First-principles data

PBE+D3(BJ) run on TiTaSnS6 (P3m1), at 4 GPa finished: cell length a = 3.408 Å, c lattice constant = 16.33 Å, theoretical density = 5.457 g/cm3, average nearest-neighbor distance ⟨dNN⟩ = 2.463 Å
GW (G0W0@PBE) run on fluorite MgF2 (Fm-3m) finished: calculated band-gap energy = 10.1 eV [experiment: MgF2 (P42/mnm): optical gap 11.8 eV (single crystal)]
GFN1-xTB (tight binding) run on B3 AlP, -1.2% biaxial strain in the (110) plane finished: strain-induced change in total energy = 2.746 meV per atom, average in-plane stress (tensile positive) = -1.742 GPa
GGA-PBEsol run on GeO2 (I41/amd), on the lattice of TiO2 finished: average nearest-neighbor distance ⟨dNN⟩ = 1.922 Å, average distance from the Ge site to its 6 nearest neighbors = 1.937 Å